Calculated properties

CH₃CH₂C(O)CHCHCCHCH* → CH₃CH₂C(O)CCHCCHCH* + H* on Mo(110); harmonic transition-state theory on r²SCAN+rVV10//rev-vdW-DF2 (remark: the same calculation in rev-vdW-DF2 missed its lab check on barriers); log10(kf/s⁻¹) at 200 °C 10.5; log10(kf/s⁻¹) at 300 °C 11.0; log10(kf/s⁻¹) at 400 °C 11.4; common logarithm of the rate constant of the back reaction in s⁻¹ per site, at 300 °C and unit coverages 4.3
the reaction CH3C(CH)CHC(CH3)CH2O* + O* → CH3C(C)CHC(CH3)CH2O* + OH* on Ru(10-11); harmonic transition-state theory on r²SCAN+rVV10//rev-vdW-DF2 (remark: the same calculation in rev-vdW-DF2 missed its lab check on barriers); log10 k_fwd (s⁻¹ per site, unit coverages) at 200 °C -1.0; log10 k_fwd (s⁻¹ per site, unit coverages) at 300 °C 1.5; log10 k_fwd (s⁻¹ per site, unit coverages) at 400 °C 3.3; common logarithm of the rate constant of the back reaction in s⁻¹ per site, at 300 °C and unit coverages 1.7